DFT results

At the PBE level, C2Hf2N4Ti3Zr (Amm2, #38) shows a mean interatomic distance between titanium and its 6 nearest neighbouring atoms of 2.220 Å.
At the r2SCAN level, Y4Hf2TiSnO14 (C2/m) shows a mean interatomic distance between titanium and its 6 nearest neighbouring atoms of 1.966 Å and a mean interatomic distance between hafnium and its 6 nearest neighbouring atoms of 2.057 Å.
According to r2SCAN, TiSnGe4Si2O16 (Pmm2) has a mean interatomic distance between titanium and its 6 nearest neighbouring atoms of 1.947 Å.
At the PBE level, HfO8TiZr2 (P-1, #2) shows a mean interatomic distance between titanium and its 6 nearest neighbouring atoms of 1.999 Å.